At the GFN1-xTB (tight binding) level, MoWSe4 in P-6m2 (-3.6% biaxial strain in the (0001) plane, other dimensions held) (remark: doubtful: it relaxed to a cell whose proportions differ from the given one's by over 8%) shows a strain-induced change in total energy of 29.95 meV/atom and a mean biaxial stress (tension positive) of -7.402 GPa. At the MACE-MPA-0 (machine-learned potential) level, Mo2NbTaP4 in Amm2 (+1.5% biaxial strain in the (001) plane) shows a strain-induced change in total energy of 8.472 meV/atom and a mean biaxial stress (tension positive) of 5.935 GPa. According to PBEsol, Cd5S2Se2Te in I-4m2 (+0.75% biaxial strain in the (100) plane) has a strain-induced change in total energy of 0.616 meV/atom and a mean biaxial stress (tension positive) of 0.597 GPa. According to r2SCAN, WS3 (tungsten trisulfide) in Pm-3m (+2.4% biaxial strain in the (111) plane) (remark: doubtful) has a strain-induced change in total energy of 10.82 meV/atom. According to PET-OMAD-S (machine-learned potential), GeSiN2O in Cc (-1.5% biaxial strain in the (010) plane) has a strain-induced change in total energy of 4.562 meV/atom and a mean biaxial stress (tension positive) of -3.797 GPa. At the PBE level, a nanosheet of MoTe2 (molybdenum ditelluride) (-1.2% biaxial strain in its plane) shows a strain-induced change in total energy of 3.752 meV/atom and an average in-plane stress σ_2D (+ tensile, − compressive) of -1.289 N/m. At the GFN1-xTB (tight binding) level, γ-copper(I) bromide (+1.6% uniaxial strain along [110]) shows a strain-induced change in total energy of 0.669 meV/atom and a σ (uniaxial, tension positive) of 0.538 GPa. According to SevenNet-l3i5 (machine-learned potential), Cd3Au2Ni3 in Pmmm (+1.12% shear strain between [100] and [001]) has a strain-induced change in total energy of 0.249 meV/atom and a stress in shear of 0.433 GPa.